Computed values

r²SCAN+rVV10 run on single-layer SnS-type SnGeTe₂ with upper Ge/Te and lower Sn/Te atoms, uniform ferroelectric switching at fixed lattice constants, s = path length over every atom (remark: not checked against measurements) finished: polar metal displacement u_armchair at s = 0.08 Å = 0.30 Å, polar metal displacement u_armchair at s = 0.18 Å = 0.25 Å, polar metal displacement u_armchair at s = 0.27 Å = 0.18 Å, polar metal displacement u_armchair at s = 0.38 Å = 0.09 Å, polar metal displacement u_armchair at s = 0.48 Å = 0.00 Å